{"compound": "Hf2Zn3Ga3", "space_group": "Pmmm", "method": "DFT-r2SCAN", "shear modulus μ [GPa]": 79.3, "modulus of elasticity [GPa]": 194, "Poisson's ratio ν": 0.23, "ρ_calc [g/cm^3]": 9.86, "bulk modulus [GPa]": 118, "universal elastic anisotropy index": 0.01}
{"compound": "monoclinic C12H8O2N4", "space_group": "C2/m, No. 12", "method": "r2SCAN+rVV10", "E(VB) − E(VB−1) [eV]": 0.35}
{"compound": "orthorhombic PuOsH5", "space_group": "Cmcm, No. 63", "method": "DFT-r2SCAN", "cell volume per atom [Å³ per atom]": 9.2}
{"compound": "tetragonal Y2Ir4Ga3Sn", "space_group": "P-4m2, No. 115", "method": "DFT-r2SCAN", "shear modulus μ [GPa]": 30.0, "modulus of elasticity [GPa]": 84.4, "Poisson's ratio ν": 0.41, "ρ_calc [g/cm^3]": 11.3, "bulk modulus [GPa]": 148, "universal elastic anisotropy index": 0.74}
{"compound": "orthorhombic Ba2UO3N", "space_group": "Immm, No. 71", "method": "DFT-r2SCAN", "electron effective mass mn* (density of states) [m_0]": 1.4, "effective density of states at the conduction band edge at 300 K [per cm³]": 4.3e+19, "energy difference from the first conduction band to the next with the same spin [eV]": 0.06, "DOS effective mass m*_DOS (holes) [m_0]": 36, "NV (300 K) [per cm³]": 5.5e+21, "separation of the two highest valence bands in the VBM spin channel [eV]": 0.80}
{"compound": "tetragonal TiFeCo6", "space_group": "P4/mmm, No. 123", "method": "DFT-r2SCAN", "density of states at the Fermi level [per eV per atom]": 0.59}
{"compound": "tetragonal BaCuSF", "space_group": "P4/nmm, No. 129", "method": "DFT-r2SCAN", "mean Bader atomic volume of barium [Å^3]": 23.6, "mean Bader atomic volume of copper [Å^3]": 13.1, "mean Bader atomic volume of sulfur [Å^3]": 24.8, "mean Bader atomic volume of fluorine [Å^3]": 14.4}
{"compound": "monoclinic Tl2CoF4", "space_group": "C2/m, No. 12", "method": "r2SCAN+U", "E above hull [meV/atom]": 0.0, "ρ_calc [g/cm^3]": 7.70, "ΔEf with SOC [eV per atom]": -2.067}